PBEsol on rescaled r²SCAN geometries predicts that Ar trapped at a vacancy of Al in Ru2Al3 in I4/mmm (the lowest of the inequivalent Al sites, Ar next to 5 Ru and 9 Al) (remark: not checked against measurements; the small cell strains the interstitial, raising its energy) has an interstitial Ar–vacancy binding energy without zero-point correction (positive = attractive) of 5.47 eV and a trapping energy of interstitial argon at the vacancy (positive if trapping is favourable, including r2SCAN zero-point energy) of 5.48 eV.